{"formula": "ZrPd2Al5", "case": "(100) film, about 10 Å thick (on the ordered crystal's own axes), with Ga for the outermost Al", "xc": "r2SCAN", "calculated band gap [eV]": 0.00}
{"formula": "S1 Zr2", "sg": "P-3m1", "xc": "HISS", "calculated band gap [eV]": 0.00}
{"formula": "Co1 Fe3 Ni3 Pt1", "sg": "Cm", "xc": "HISS", "calculated band gap [eV]": 0.00}
{"formula": "YWO4", "sg": "Cmmm", "xc": "HSE06", "calculated band gap [eV]": 0.00}
{"formula": "Ti4 W1 (001)", "sg": "P21/m", "case": "20.7 Å thick film", "xc": "HSE12s", "calculated band gap [eV]": 0.00}
{"formula": "Ti4 Zr1 (001)", "sg": "I4/m", "case": "8.3 Å thick film", "xc": "HSEsol", "calculated band gap [eV]": 0.00}
{"formula": "Ag3 O8 P2 Sc1", "sg": "C2/m", "xc": "HSE06", "calculated band gap [eV]": 3.32}
{"formula": "Ti2Ru4PtAl3", "sg": "R3m", "case": "(11-20) surface, 4.3 Å film", "xc": "HSE12", "calculated band gap [eV]": 0.00}
{"formula": "CuRu4Ni3", "sg": "P2/m", "xc": "HSE12", "calculated band gap [eV]": 0.00}
{"formula": "Ca3 Ga3 Ge2 Mn1 (10-10)", "sg": "P-62m", "case": "6.0 Å thick film", "xc": "HSE06", "calculated band gap [eV]": 0.00}
{"formula": "Al2 O6 Pb1 Zr1 (11-20)", "sg": "P-3m1", "case": "3.4 Å thick film", "xc": "PBEsol", "calculated band gap [eV]": 2.49}
{"formula": "SrCaSi", "sg": "F-43m", "case": "(110) surface, 12.9 Å film", "xc": "r2SCAN", "calculated band gap [eV]": 0.54}